When the Ca-Pd compound Ca<sub>3</sub>Pd<sub>2</sub> [P4/mbm] is calculated with GGA-PBEsol, the second-order elastic constant C<sub>33</sub> is 62.49 GPa, the second-order elastic constant C<sub>44</sub> is 30.16 GPa, the Poisson's ratio from the Hill-averaged bulk and shear moduli is 0.292, the aggregate compressional wave velocity V<sub>P</sub> is 4.168 km s⁻¹, the polycrystalline shear wave velocity is 2.258 km s⁻¹ and the Debye temperature from elastic constants is 258.8 K. We ran GGA-PBEsol on a (001) film of HfGe (about 10 Å thick, with Pb for the outermost Ge) and found that its density of electronic states g(E) within roughly 0.2 eV on either side of the Fermi level is 0.626 states/eV per atom. We ran r²SCAN on a (100) thin film of Sr-Mg-Ag compound SrMgAg (≈8-Å-thick layer, indices in the ordered crystal's lattice basis) and found that its work function φ is 3.38 eV. When a (001) thin film of Sc-Ga-Sn compound Sc<sub>2</sub>GaSn<sub>3</sub> (film thickness ~8 Å, plane indexed on the ordered lattice, Al replacing the outermost Sn atoms) is calculated with HSE06 (remark: doubtful), the density of electronic states g(E) within roughly 0.2 eV on either side of the Fermi level is 0.760 states/eV per atom. When yttrium scandium antimonide (YSc<sub>3</sub>Sb<sub>4</sub>) [Cmmm] is calculated with r²SCAN, the lattice constant a is 8.432 Å, the length of lattice vector b is 11.94 Å and the lattice parameter c is 4.227 Å. We ran r²SCAN on a Sn-on-Zn substitution (SnZn) (site 3 of 5) in Zn-In compound Zn<sub>15</sub>In [P-6m2] (1 in every 45 substituted) (remark: doubtful) and found that its substitution energy E<sub>sub</sub> is 1.08 eV. We ran LDA on a neutral Hf monovacancy (VHf) in Mg-Hf-Zr compound Mg<sub>3</sub>Hf<sub>3</sub>Zr [P6<sub>3</sub>/m] (simulation box of 28 atoms) and found that its density of electronic states g(E) within roughly 0.4 eV on either side of the Fermi level is 0.908 states/eV per atom. When a P-on-S substitution (PS) (site 4 of 5) in Hf<sub>2</sub>TaS<sub>5</sub>Te [P3m1] (1 in every 20 substituted) is calculated with r²SCAN (remark: doubtful: it includes the strain energy of another functional's geometry), the substitution energy E<sub>sub</sub> is 2.61 eV. We ran optB88-vdW on a sheet of MnPt3O8 [R-3m] (2 layers) (remark: not the ground state) and found that its ionisation energy is 7.19 eV. We ran r²SCAN on a neutral Sb monovacancy (VSb) in palladium indium antimonide (Pd<sub>6</sub>InSb) [P4/mmm] (simulation box of 32 atoms) and found that its average outward displacement of the defect's nearest neighbors is -0.003 Å and its max. displacement of host atoms is 0.131 Å. When a neutral Se monovacancy (VSe) (site 2 of 3) in a sheet of Hf<sub>2</sub>Pt<sub>2</sub>S<sub>3</sub>Se<sub>5</sub> (36-atom cell, chemical potentials of the pure elements) is calculated with GGA-PBEsol, the E<sub>f</sub> is 1.00 eV. When a (100) thin film of V-Rh compound V<sub>4</sub>Rh<sub>5</sub> (thickness ≈ 8 Å, indexed as {110} in the underlying cubic cell, Ir substituted for the outermost Rh) is calculated with HSE12, the density of electronic states g(E) within roughly 0.2 eV on either side of the Fermi level is 0.589 states/eV per atom. When a (101) slab of Y-Ni-Cu compound YNi<sub>2</sub>Cu<sub>4</sub> [I4/mmm] (d<sub>slab</sub> = 3.8 Å) is calculated with r²SCAN, the density of electronic states g(E) within roughly 0.2 eV on either side of the Fermi level is 0.499 states/eV per atom. When a (001) slab of Ir-Ni compound Ir<sub>2</sub>Ni [Pnma] (d<sub>slab</sub> = 15.8 Å) is calculated with HSE06, the work function φ is 5.13 eV. When a neutral H interstitial defect (H<sub>i</sub>) in Ba-Ca-Zn compound BaCa<sub>4</sub>Zn [P4/mmm] (simulation box of 24 atoms) is calculated with WC, the density of electronic states g(E) within roughly 0.4 eV on either side of the Fermi level is 1.132 states/eV per atom. When the Cu-Pd-Au-Sn compound Cu<sub>2</sub>Pd<sub>4</sub>AuSn [Amm2] is calculated with BLYP (remark: doubtful: it includes the strain energy of another functional's geometry), the E<sub>form</sub> is -0.15 eV per atom.